DFT results

At the rev-vdW-DF2 level, GaAl3As2P2 [Pm, #6] (under uniaxial strain of -4.5% in the [010] direction) shows a calculated direct band gap of 1.144 eV.
At the AM05 level, Nb3TiSi2Sn2 [P-3m1, #164] (P-3m1-ordered, unlike-pair fraction 20%) (remark: doubtful: it includes the strain energy of another functional's geometry) shows an energy relative to the P3m1 ordering of 0.645 meV atom⁻¹.
At the EAM (force field) level, the Pt-Pd-Ag compound PtPd6Ag [P4/mmm, #123] shows a K0 of 185 GPa.
At the MEAM (force field) level, the Co-Pt compound Co8Pt [I4/mmm, #139] shows a lowest zone-center optical phonon frequency (negative if imaginary) of 131.6 cm⁻¹.
According to GGA-PBEsol, the cadmium magnesium zinc telluride CdMg2ZnTe4 [Pmm2, #25] (remark: without LO-TO splitting) has a highest optical phonon frequency at Γ of 265 cm⁻¹.
At the HSE level, the beryllium zinc selenide BeZn4Se5 [I-4, #82] shows a calculated bandgap of 2.82 eV.
According to HSE, the barium strontium platinum telluride BaSr3Pt4Te4 [C2/m, #12] (under uniaxial strain of +0.5% in the [010] direction) has a cell volume per atom of 27.1 Å^3/atom.
According to WC, the Fe-Pt compound Fe2Pt7 [P-31m, #162] (under uniaxial strain of +1.5% in the [0001] direction) has a magnetization M of 0.94 μB per atom.